In2GaAlAs4 in I-4 by r²SCAN → density 5.106 g/cm³, mean distance to the nearest neighbour 2.506 Å, lattice constant a 5.896 Å, lattice constant c 11.71 Å, mean distance from the As site to its 4 nearest neighbours 2.550 Å
BaAlIn3 in #107 by r²SCAN → density 5.962 g/cm³, mean distance to the nearest neighbour 2.971 Å, lattice constant a 4.911 Å, lattice constant c 11.75 Å, mean distance from the Al site to its 5 nearest neighbours 2.829 Å
InAlSb2 in #21 by r²SCAN → density 6.258 g/cm³, mean distance to the nearest neighbour 2.878 Å, lattice constant a 3.173 Å, lattice constant b 7.921 Å, lattice constant c 8.135 Å, mean distance from the Al site to its 6 nearest neighbours 2.928 Å
Co2AlRu3Cu2 in I4mm by r²SCAN → density 9.549 g/cm³, mean distance to the nearest neighbour 2.549 Å, lattice constant a 3.638 Å, lattice constant c 15.12 Å, mean distance from Ru to its 12 nearest neighbours 2.602 Å, mean distance from Al to its 12 nearest neighbours 2.620 Å